Simulation summary

Calculations on Pd on Si's site in alpha-quartz SiO2 (P3221) (net spin 1 μB at charge -1 and 0 μB at charge -2, in a metastable form at charge -2) with HISS (remark: a lower electronic state was found; a lower state was found; such values missed their lab check) yield a relaxation energy (charge -1, from the geometry of charge -2) of 1.27 eV and a relaxation energy (charge -2, from the geometry of charge -1) of 1.38 eV.
With r2SCAN with a full core hole, we obtain for an O atom (of a hydroxyl; neighbours Ga at 1.95 Å (which has 5 O), In at 2.14 Å (6 O); H at 0.982 Å; 0.98 Å from the defect) at interstitial H (charge +1; as a hydroxyl; nearest metals Ga at 2.3 Å, Ga at 2.7 Å, In at 2.8 Å, Zn at 2.9 Å and In at 3.0 Å) in melt-quenched amorphous InGaZnO4 (quench rate 3 K/ps) (remark: such values missed their lab check; a learned potential made the glass; includes a lasting rearrangement of the glass) a shift of the onset of the O K-edge absorption (relative to the same atom without the defect) of 1.74 eV and a shift of the centroid of the O K-edge absorption (relative to the same atom without the defect) of 1.27 eV.
With transition-state theory on r2SCAN+rVV10, we obtain for the reaction O-H* + Ru(tmm)(CO)3 → O-Ru(CO)3(tmm·H)* (Ru(tmm)(CO)3 = tricarbonyl(trimethylenemethane)ruthenium) at a full inhibitor layer of acetylacetone (enol) (bound by Hacac + OH* → C5H7O2* + H2O; 2.8 per nm²), less one molecule per cell, on Cu2O(100) with 5.6 bridging OH/nm² (model of native copper oxide) (1.43 nm² slab cell, gas phase at 10 Pa) (remark: not checked against measurements; with estimated vibrations) a Arrhenius activation energy of the reaction from the adsorbed state (250 °C) of 1.09 eV, a log10 of the prefactor of the reaction from the adsorbed state in s⁻¹ (250 °C) of 12.9, a log10 of the rate constant of the reaction from the adsorbed state in s⁻¹ (250 °C) of 2.4, a log10 of the reverse rate constant in s⁻¹ (250 °C) of 6.0 and a log10 of the forward rate per site in s⁻¹, ignoring the reverse reaction (250 °C) of -5.9.
Calculations on charge-compensated Ga-doped tetragonal Hf0.5Zr0.5O2 (P42/nmc) with Ga on 6.25% of cation sites and vacancies on 1.56% of O sites (epitaxially strained to the (001) plane of the polar phase at -3% biaxial strain, in its own lowest-energy orientation, single Hf15Zr15Ga2O63 SQS) with r2SCAN+rVV10 (remark: not checked against measurements) yield a shortest edge of the pseudocubic cell of 4.876 Å, a middle edge of the pseudocubic cell of 5.086 Å and a longest edge of the pseudocubic cell of 5.236 Å.
Calculations on an N atom (bonded to 2 C and Ti; one of 2 alike) of intact adsorbed Ti(NMe2)4 on p(2×2) asymmetric-dimer reconstruction of clean Si(100) (surface coverage 0.85 nm⁻²) with PBEsol ΔSCF on r2SCAN+rVV10 geometries (remark: not checked against measurements; partly dissociated, with a bond stretched by over 18%) yield a core-level N 1s binding-energy shift (relative to N bonded to 2 C and Ti in gaseous Ti(NMe2)4) of 0.20 eV.
With PBE0-D3(BJ)//ωB97X-D3(BJ), we obtain for dissociative electron attachment to gas-phase NI2 yielding I⁻ and NI (remark: not checked against measurements) a thermochemical threshold energy at 0 K of -1.66 eV.
With scalar-relativistic MP2, we obtain for the bromine–yttrium neutral-atom pair in isolation (for the lowest-energy unrestricted determinant found) (remark: unlike r2SCAN's) a net number of unpaired spins (1 Å apart) of 0.00 and a net number of unpaired spins (1.4 Å apart) of 0.00.
Calculations on an adatom of W on free-standing monolayer 2H-WS2 with HSE06 yield a most stable charge with Fermi level in mid gap of 0.00 e, a highest stable charge of 1 e and a lowest stable charge of -1 e.
With r2SCAN+rVV10, we obtain for Si_B in hexagonal BN a unpaired electrons (charge +1) of 0.0, a unpaired electrons (charge 0) of 1, a unpaired electrons (charge -1) of 0.0 and a local moment on the Si atom (charge 0, in its PAW sphere) of 0.26 μB.
Calculations on the reaction MoO2Cl* → MoOCl* + O* on Mo/N-terminated β-Mo2N(001) with harmonic transition-state theory on optB88-vdW//rev-vdW-DF2 (remark: the same calculation in rev-vdW-DF2 missed its lab check on barriers) yield a log10 of the forward rate constant in s⁻¹ (200 °C) of 3.0, a log10 of the forward rate constant in s⁻¹ (300 °C) of 4.8, a log10 of the forward rate constant in s⁻¹ (400 °C) of 6.0 and a log10 of the backward rate constant in s⁻¹ (300 °C, per site at unit coverages) of 6.6.
Calculations on polar orthorhombic (Pca21) HfO2 with Mg on 3.12% of the cation sites and compensating vacancies on 1.56% of the O sites ((111) thin film under 0% epitaxial strain, equal biaxial, one Hf31MgO63 SQS supercell, single-domain, Cartesian 1 along the longest lattice vector of the polar cell, 3 along +P with fluorite as the zero of polarization) with LDA (remark: not checked against measurements) yield a piezoelectric constant d33,f of a clamped film (along its normal) of -1.18 pm/V.
Calculations on the reaction [C4H9S]* + MoCp2H2 → H* + [C4H9S]MoH(C5H5)2 (MoCp2H2 = bis(cyclopentadienyl)dihydridomolybdenum) at a full inhibitor layer of butanethiol (bound by BuSH → C4H9S* + ½ H2; 5.9 per nm²) on bare Mo(110) (1.54 nm² cell) with optB88-vdW//r2SCAN+rVV10 (remark: not checked against measurements; other bonds change too) yield a reaction energy (from the separated reactants to the adsorbed products) of 3.81 eV and a reaction energy (from the separated reactants to the separated products) of 1.96 eV.
Calculations on polar orthorhombic (Pca21) ZrO2 ((111) film at -1% biaxial strain, single domain, axis 1 the long one and 3 along the polarization as counted from fluorite) with PBEsol (remark: not checked against measurements) yield an elastic constant C44 of 84 GPa, an elastic constant C55 of 91 GPa and an elastic constant C66 of 127 GPa.
Calculations on the reaction Hf(N(CH3)2)N* → HfN* + N(CH3)2* on Hf/N-terminated HfN(100) with rev-vdW-DF2 (remark: the program warned about an electronic state) yield a Hf-N distance in the transition state (breaking bond) of 3.29 Å, a magnitude of the transition state's imaginary frequency (rigid slab) of 71 cm-1, a net Bader charge on the adsorbate in the transition state of -1.04 e and a zero-point correction to the forward barrier of -0.04 eV.
Calculations on the oxidative addition reaction RhCl(CO) + CH4 → RhH(CH3)Cl(CO) in the gas phase with transition-state theory with Eckart tunneling on r2SCAN-D4//ωB97X-D3(BJ) (remark: the same calculation in ωB97M-V missed its lab check on rates; needs a change of spin, so may be far slower; may be far slower at low pressure) yield a log10 of the rate constant in cm³ molecule⁻¹ s⁻¹ (100 °C, singlet path, high-pressure limit) of -9.6, a log10 of the rate constant in cm³ molecule⁻¹ s⁻¹ (200 °C, singlet path, high-pressure limit) of -10.0, a log10 of the rate constant in cm³ molecule⁻¹ s⁻¹ (300 °C, singlet path, high-pressure limit) of -10.3 and a log10 of the rate constant in cm³ molecule⁻¹ s⁻¹ (400 °C, singlet path, high-pressure limit) of -10.5.
Calculations on a surface Si vacancy on Si-terminated TiSi2(111) (C54 structure) (top atoms shifted to the lowest form found in the cut's own cell, with a the shortest axis and c the longest) with RPBE + transition-state theory with r2SCAN vibrations (remark: the same calculation in r2SCAN missed its lab check on pure metals' adatoms; its lowest form is 2 × Si vacancy plus Si adatom; a lower path may exist; a lower form of the defect may exist; the path runs obliquely to this direction) yield a log10 of the defect's own diffusion coefficient in cm²/s at 300 °C (across [-110]) of -8.7, a log10 of the surface mass-transport diffusivity δD in cm³/s at 100 °C (across [-110], stoichiometric crystal) of -27.2, a log10 of the surface mass-transport diffusivity δD in cm³/s at 300 °C (across [-110], stoichiometric crystal) of -21.0 and a log10 of the surface mass-transport diffusivity δD in cm³/s at 400 °C (across [-110], stoichiometric crystal) of -19.2.
With PBEsol, we obtain for silicon-doped ZrO2 in the polar Pca2_1 phase, Si on 6.25% of cation sites (epitaxially strained to the (111) plane of the polar phase at 0% biaxial strain, in its own lowest-energy orientation, single Zr30Si2O64 SQS) (remark: not checked against measurements) an energy relative to the polar Pca21 film of 0.0 meV per formula unit.
With transition-state theory on rev-vdW-DF2//r2SCAN+rVV10, we obtain for MoO2Cl2 adsorbed on a full inhibitor layer of (dimethylamino)trimethylsilane (bound by SiMe3(NMe2) → SiC5H14N* + ½ H2; 1.9 per nm²) on clean Ru(0001) (1.57 nm² slab cell, gas phase at 10 Pa) (remark: not checked against measurements; it binds more strongly between the inhibitors; with estimated vibrations) a log10 of the equilibrium fractional coverage by the intact molecule, ignoring reactions (400 °C) of -8.7.
With r2SCAN, we obtain for a normal In-O bond near the amorphous SiO2/amorphous InGaZnO4 interface (model 2) (0.4 Å into the amorphous SiO2 from interface 1, total charge 0, reaction: In-O + H2O → In-OH + H-O) (remark: one path at one site in one model; the bonds that change differ from those named; an end point may not be fully relaxed; the path dips below its end; not checked against measurements) a reverse barrier of 0.12 eV.
Calculations on the gas-phase dissociation SnCl3(OCH2CF3)⁻ → SnCl3 + OCH2CF3⁻ with ωB97M-V//ωB97X-D3(BJ) (remark: not checked against measurements) yield a dissociation energy at 0 K of 3.21 eV.
With r2SCAN on HSE06 geometries, we obtain for In_Hf in monoclinic HfO2 (charge 0, spin 1/2, about C1 symmetry, nucleus: Hf with 7 O at 2.03 to 2.27 Å, 4.68 Å from the atom with the most spin) (remark: a lower, rearranged state exists; the isotropic part lacks core polarization) an isotropic ¹⁷⁷Hf hyperfine coupling a of 8.80 MHz and an axial ¹⁷⁷Hf hyperfine coupling b (A∥ = a + 2b) of 0.98 MHz.
Calculations on one impact of a neutral 6.8 eV Xe atom on bare Pt(111) (incident at 30° from the normal, on a line that passes 1.24 Å from Pt at the top and 1.32 Å from Pt at the top, slab at 0 K, depths below the host's highest atom, negative above it) with r2SCAN molecular dynamics (remark: one trajectory, not a mean) yield a kinetic energy of the projectile (at 122.3 fs) of 2.84 eV, a kinetic energy of the projectile (at 152.3 fs) of 3.22 eV, a kinetic energy of the projectile (at 210.4 fs) of 3.51 eV, a kinetic energy of the projectile (at 239.1 fs) of 3.49 eV, a kinetic energy of the projectile (at 267.8 fs) of 3.47 eV and a kinetic energy of the projectile (at 325.5 fs) of 3.42 eV.
Calculations on the reaction Ti(CH3)CpCl2* + H* → TiCpCl2* + CH4* on Al-terminated γ-TiAl(110) with optB88-vdW//rev-vdW-DF2 (remark: this method puts whole depositions too far uphill) yield a reaction energy (each species adsorbed separately) of -0.69 eV.
With rev-vdW-DF2, we obtain for Ga(NEt2)3 adsorbed on bare Cu(111) (molecularly adsorbed at 0.67 per nm²) (remark: the same calculation in r2SCAN+rVV10 missed its lab check; counts from the monomer, though the vapour can be largely dimers) an adsorption energy (negative if bound) of -1.67 eV.